When La₂S₃ (lanthanum sulfide) [Pnma] is calculated with HSE03, the theoretical band gap E_g is 1.39 eV. Measurements on La2S3 (phase not stated) find a band gap of 3.0 eV.

When alpha-quartz silica [P3₂21] (-1% biaxial strain in the (0001) plane) is calculated with DFT (r2SCAN) (remark: doubtful), the directionally averaged hole effective mass (harmonic mean) is 3.309 m0.

When BeNaAgF₄ [P6₃] is calculated with DFT (r2SCAN) (remark: doubtful), the directionally averaged hole effective mass (harmonic mean) is 7.820 m0.

We ran DFT-PBE on MgLa₄OS₆ [P6₃mc] (+1% uniaxial strain along [0001]) and found that its lattice parameter a is 9.528 Å, its c-axis length is 6.910 Å, its volumetric mass density is 4.819 g cm⁻³, its average nearest-neighbor distance is 2.563 Å, its distance from sulfur to the closest atom in its first coordination shell is 2.573 Å and its longest S bond length in the first coordination shell is 3.013 Å.

When MnSe (manganese selenide) [Fm-3m] is calculated with DFT-PBEsol (remark: not the ground state), the lattice parameter a is 5.234 Å, the volumetric mass density is 6.202 g cm⁻³ and the average nearest-neighbor distance is 2.617 Å. In the lab, it shows a = 5.456 Å (alpha, NaCl type, 250 K) and a density of 5.45 g/cm³.

We ran DFT-PBEsol on a sheet of BiSbTe3 (+3.2% biaxial strain in its plane) and found that its softest optical mode frequency at q = 0 (negative if unstable) is 42.05 cm-1.

When Mo₃ZrS₈ [P-6m2] is calculated with DFT (LDA), the electronic density of states near the Fermi level (within about 0.4 eV) is 0.127 states/eV per atom.

We ran DFT-PBE on Co₃Ru₃Ta₂ [Pmmm] and found that its lattice parameter a is 3.763 Å, its b is 3.796 Å, its c-axis length is 7.542 Å, its volumetric mass density is 12.98 g cm⁻³, its average nearest-neighbor distance is 2.640 Å and its distance from cobalt to the closest atom in its first coordination shell is 2.626 Å.